Simulation summary

[GGA-PBEsol] NaCl-type GaN with beryllium substituting for 6.25% of the cations and charge-balancing vacancies at 2.08% of the nitrogen positions, no applied stress, one SQS realization with cell contents Ga45Be3N47 (remark: the same calculation in r2SCAN+rVV10 missed its lab check): energy relative to the wurtzite-type (B4) structure = 787.5 meV per formula unit
[ωB97M-V/SMD//B3LYP-D4 with no outer waters] [FeF2(OH)(H2O)3] in water, distorted octahedral, sextet: IAO partial charge of Fe = 1.92 e, mean IAO charge of the coordinated fluorine atoms = -0.76 e, mean net charge per inner-sphere water molecule in the intrinsic atomic orbital basis = 0.09 e, OH ligand charge (IAO) = -0.66 e, partial charge on the most positive H atom from intrinsic atomic orbital analysis = 0.434 e, Fe atomic spin density = 4.31
[r2SCAN molecular dynamics] Cl-modified H-Si(111) (originally one H on each top Si, 5.2 Cl/nm² in place of H), recoil ejection of Cl from the surface, Cl knocked outward at 0° to the surface normal, no atom higher, 1 Cl-Si bond to the substrate, 1.15 nm² supercell at 0 K (remark: this method missed its lab check on differences between elements' cohesive energies; from the kinematics of one elastic head-on hit from behind, so not a sputtering threshold): minimum incident He ion energy to reach the recoil threshold = 13.3 eV, minimum incident Ne ion energy to reach the recoil threshold = 5.23 eV, minimum incident Ar ion energy to reach the recoil threshold = 4.85 eV, minimum incident Kr ion energy to reach the recoil threshold = 5.78 eV, minimum incident Xe ion energy to reach the recoil threshold = 7.22 eV, min. e-beam energy for threshold recoil = 72.9 keV
[ωB97M-V without VV10//ωB97X-D3(BJ)] gaseous Sb(SiH3), name: (silyl)antimony: permanent electric dipole moment = 0.10 D